DFT results

When CaEuAsCl in R3m is calculated with r2SCAN+U, the spin-wave stiffness is 0.63 meV Å².

We ran r2SCAN meta-GGA on K5V3Cl12 in P-62m and found that its spin-wave stiffness is 11 meV Å² and its exchange stiffness A is 0.07 pJ/m.

We ran r2SCAN meta-GGA on BaCoRuO₅ in P1̄ and found that its spin-wave stiffness is 1030 meV Å² and its exchange stiffness A is 4.0 pJ/m.

When Na₂Li₂IrO₄ in C2/m is calculated with r2SCAN meta-GGA, the spin-wave stiffness is 5.3 meV Å².

When Pd₂Pt₃Ag in P3̄m1 is calculated with r2SCAN meta-GGA, the spin-wave stiffness is 402 meV Å² and the exchange stiffness A is 2.5 pJ/m.

When Ni₂Ir in Cmcm is calculated with r2SCAN meta-GGA, the spin-wave stiffness is 452 meV Å² and the exchange stiffness A is 9.9 pJ/m.

We ran r2SCAN meta-GGA on MgV₆P₄ in P6̄m2 and found that its spin-wave stiffness is 1340 meV Å² and its exchange stiffness A is 5.8 pJ/m.

We ran r2SCAN meta-GGA on Cu₃ZnMn₄O₁₂ in Im3̄ and found that its spin-wave stiffness is 163 meV Å² and its exchange stiffness A is 3.2 pJ/m.

We ran r2SCAN meta-GGA on Cs2AlTe3O12 in R-3m and found that its spin-wave stiffness is 543 meV Å² and its exchange stiffness A is 0.85 pJ/m.

We ran r2SCAN meta-GGA on RaLaCo₂O₅ in C2/m and found that its spin-wave stiffness is 438 meV Å² and its exchange stiffness A is 1.4 pJ/m.

When La₂MgFe₂ in Cmmm is calculated with r2SCAN meta-GGA, the spin-wave stiffness is 1210 meV Å² and the exchange stiffness A is 16 pJ/m.

We ran r2SCAN meta-GGA on Rh2Pd3Pt3 in Immm and found that its spin-wave stiffness is 676 meV Å² and its exchange stiffness A is 11 pJ/m.

We ran r2SCAN meta-GGA on Ba₄SrFe₃O₁₂ in Im3̄m and found that its spin-wave stiffness is 379 meV Å² and its exchange stiffness A is 6.0 pJ/m.

When VCrNiIr in Pmmm is calculated with r2SCAN meta-GGA, the spin-wave stiffness is 661 meV Å² and the exchange stiffness A is 7.4 pJ/m.

When BaInCr₂O₈ in P3̄ is calculated with r2SCAN meta-GGA, the spin-wave stiffness is 335 meV Å² and the exchange stiffness A is 0.73 pJ/m.

When V₃MnRu₂ in P4/mmm is calculated with r2SCAN meta-GGA, the spin-wave stiffness is 7270 meV Å² and the exchange stiffness A is 35 pJ/m.

We ran r2SCAN meta-GGA on FeOs₂O₈ in P3̄ and found that its spin-wave stiffness is 795 meV Å² and its exchange stiffness A is 4.0 pJ/m.

When Nb₂(PO₄)₃ in C2/c is calculated with r2SCAN meta-GGA, the spin-wave stiffness is 380 meV Å² and the exchange stiffness A is 0.62 pJ/m.

When Rh8Zn in I4/mmm is calculated with r2SCAN meta-GGA, the spin-wave stiffness is 430 meV Å² and the exchange stiffness A is 5.1 pJ/m.

When Hf₂Co₂Ga in Immm is calculated with r2SCAN meta-GGA, the spin-wave stiffness is 629 meV Å² and the exchange stiffness A is 5.0 pJ/m.

We ran r2SCAN meta-GGA on Tl₃AgMn₂Cl₉ in P3̄m1 and found that its spin-wave stiffness is 342 meV Å² and its exchange stiffness A is 3.3 pJ/m.

We ran r2SCAN meta-GGA on ReCl6 in R-3 and found that its spin-wave stiffness is 1070 meV Å² and its exchange stiffness A is 2.6 pJ/m.

We ran r2SCAN meta-GGA on K₃Na₂AlF₉ in P3̄m1 and found that its spin-wave stiffness is 113 meV Å² and its exchange stiffness A is 0.22 pJ/m.

When VMoAs₄ in Cm is calculated with r2SCAN meta-GGA, the spin-wave stiffness is 357 meV Å² and the exchange stiffness A is 1.0 pJ/m.